First-principles data

## MgCdZnO₃ (space group P3m1), -0.75% uniaxial strain along [1-100]
GLLB-SC results
electron effective mass: 0.26 mₑ

## Sr3SnSe (space group P3m1)
r²SCAN results
electron effective mass: 0.23 mₑ